DFT results

Formula & Space group & Case & Theory & Remark & Result \\
\hline
trigonal V4CN & No. 164 & - & HSE06 & without LO-TO splitting & top optical phonon 709 cm-1 \\
Li2Ga2S3Se & C2 & - & SevenNet-0 (machine-learned potential) & - & energy of formation -1.00 eV/atom \\
orthorhombic CuSiO3 & No. 51 & +1% biaxial strain in the (001) plane & RS-DDH & not the ground state & largest spin moment on one atom 0.780 μB \\
trigonal Ba3HfTi2O9 & No. 164 & - & vdW-DF-cx & - & volume 13.3 Å³/atom \\